crystal  symmetry  method  result
O4 Ta1 W1  Cmmm  r2SCAN+U  unsigned on-site spin magnetic moment (W, w/ SOC) 1.43 μ_B
Au1 N1 Sc1 Ti2  P4/mmm  r²SCAN  unsigned on-site spin magnetic moment (Ti, w/ SOC) 0.17 μ_B
CaPu2Br6  C2/m  r2SCAN+rVV10  unsigned on-site spin magnetic moment (Pu, w/ SOC) 5.29 μ_B; net spin moment with SOC 11.74 μB per formula unit
Eu1 Na10 Sn12  I-43m  r²SCAN  unsigned on-site spin magnetic moment (Eu, w/ SOC) 6.84 μ_B
Cr1 K1 Se4 Sn1  Pm  r2SCAN+rVV10  unsigned on-site spin magnetic moment (Cr, w/ SOC) 2.90 μ_B
Cl2 Fe1 I2  Cmmm  r2SCAN+U+rVV10  unsigned on-site spin magnetic moment (Fe, w/ SOC) 3.83 μ_B; unsigned on-site spin magnetic moment (I, w/ SOC) 0.16 μ_B; unsigned on-site spin magnetic moment (Cl, w/ SOC) 0.17 μ_B
FrTiBr3  C2/m  r2SCAN+U+rVV10  unsigned on-site spin magnetic moment (Ti, w/ SOC) 1.62 μ_B
TlMnSn2Cl8  P-1  r2SCAN+U+rVV10  unsigned on-site spin magnetic moment (Mn, w/ SOC) 3.77 μ_B; net spin moment with SOC 4.00 μB per formula unit
Gd1 K1 Na1 O5 Ta1  P4/nmm  r²SCAN  unsigned on-site spin magnetic moment (Gd, w/ SOC) 6.87 μ_B; net spin moment with SOC 6.97 μB per formula unit
Ag1 Pt2 Rh1  P4/mmm  r²SCAN  unsigned on-site spin magnetic moment (Rh, w/ SOC) 0.96 μ_B; unsigned on-site spin magnetic moment (Pt, w/ SOC) 0.29 μ_B; net spin moment with SOC 1.51 μB per formula unit
Li3 Sc1 Se6 U2  C2/m  r²SCAN  unsigned on-site spin magnetic moment (U, w/ SOC) 2.45 μ_B; net spin moment with SOC 5.78 μB per formula unit
Ag1 S3 Tl1 U1  Cmcm  r2SCAN+rVV10  unsigned on-site spin magnetic moment (U, w/ SOC) 1.80 μ_B; net spin moment with SOC 1.87 μB per formula unit
Cr1 Na3 O8 Tl3  R-3m  r²SCAN  unsigned on-site spin magnetic moment (Cr, w/ SOC) 1.68 μ_B
Mn1 Pu2 Si2  C2/m  r²SCAN  unsigned on-site spin magnetic moment (Mn, w/ SOC) 3.58 μ_B; net spin moment with SOC 7.13 μB per formula unit
Cs2 O4 Pu1  I4/mmm  r2SCAN+U  unsigned on-site spin magnetic moment (Pu, w/ SOC) 1.69 μ_B
Li4Y3NpSe8  R-3m  r²SCAN  unsigned on-site spin magnetic moment (Np, w/ SOC) 3.55 μ_B
Ac2 Fe1 O6 Rh1  P2$_{1}$/c  r2SCAN+U  unsigned on-site spin magnetic moment (Fe, w/ SOC) 3.91 μ_B
Bi6 O12 Zr1  R-3  r²SCAN  unsigned on-site spin magnetic moment (O, w/ SOC) 0.13 μ_B; net spin moment with SOC 1.93 μB per formula unit
Mn4 Ta5 V1  P4/mmm  r²SCAN  unsigned on-site spin magnetic moment (V, w/ SOC) 0.67 μ_B
PbFeNpO6  P-31c  r2SCAN+U  unsigned on-site spin magnetic moment (Fe, w/ SOC) 3.95 μ_B
CuAtO3(OH)  Pnma  r2SCAN+U  unsigned on-site spin magnetic moment (Cu, w/ SOC) 0.71 μ_B
Pb2VBr6  R-3  r2SCAN+U+rVV10  unsigned on-site spin magnetic moment (V, w/ SOC) 2.55 μ_B
Ba2 Cr1 O6 U1  Fm-3m  r2SCAN+U  unsigned on-site spin magnetic moment (Cr, w/ SOC) 2.44 μ_B; unsigned on-site spin magnetic moment (U, w/ SOC) 0.82 μ_B
Fe1 Ir8  I4/mmm  r²SCAN  unsigned on-site spin magnetic moment (Fe, w/ SOC) 3.05 μ_B; unsigned on-site spin magnetic moment (Ir, w/ SOC) 0.14 μ_B; net spin moment with SOC 1.73 μB per formula unit
Ir1 Ni2 Sr1  R-3m  r²SCAN  unsigned on-site spin magnetic moment (Ni, w/ SOC) 0.36 μ_B; unsigned on-site spin magnetic moment (Ir, w/ SOC) 0.36 μ_B; net spin moment with SOC 0.96 μB per formula unit
Eu1 K3 O6 Sb2  P-3m1  r²SCAN  unsigned on-site spin magnetic moment (Eu, w/ SOC) 5.93 μ_B; net spin moment with SOC 5.98 μB per formula unit
Cs2 Cu1 F6 Hg1  I4/mmm  r2SCAN+U  unsigned on-site spin magnetic moment (Cu, w/ SOC) 0.78 μ_B; net spin moment with SOC 1.00 μB per formula unit
Ga1 Mo4 Te8  F-43m  r2SCAN+rVV10  unsigned on-site spin magnetic moment (Mo, w/ SOC) 0.21 μ_B; net spin moment with SOC 0.98 μB per formula unit
Ce2 N6 Pa1 Sr3  C2/m  r²SCAN  unsigned on-site spin magnetic moment (Ce, w/ SOC) 0.46 μ_B; net spin moment with SOC 0.98 μB per formula unit
Am1 O6 Sr2 U1  P2$_{1}$/c  r2SCAN+U  unsigned on-site spin magnetic moment (U, w/ SOC) 0.89 μ_B; unsigned on-site spin magnetic moment (Am, w/ SOC) 5.18 μ_B; net spin moment with SOC 6.78 μB per formula unit
Cu1 Gd2 S4 Tl1  Cmcm  r²SCAN  unsigned on-site spin magnetic moment (Gd, w/ SOC) 6.93 μ_B
Cu2 Mn1 Rb2 Te4  C2/m  r2SCAN+rVV10  unsigned on-site spin magnetic moment (Mn, w/ SOC) 3.98 μ_B; net spin moment with SOC 3.81 μB per formula unit